First-principles data

Q: What does r2SCAN+rVV10 give for C on S's site in free-standing monolayer GaS (remark: not checked against measurements)?
A: The formation energy when neutral (from graphite and α-S) is 4.45 eV.

Q: What does DD-RSH-CAM give for a silicon-on-tellurium substitution (Si<sub>Te</sub>) in alpha-arsenic tritelluride (4i site, CN = 3 (As), mean d = 2.82 Å)?
A: The nearest-neighbor Si-As distance (charge state 0) is 2.43 Å, the off-centre displacement of the Si atom at charge 0 is 0.93 Å, the nearest-neighbor Si-As distance (charge state -2) is 2.43 Å and the off-centre displacement of the Si atom at charge -2 is 0.20 Å.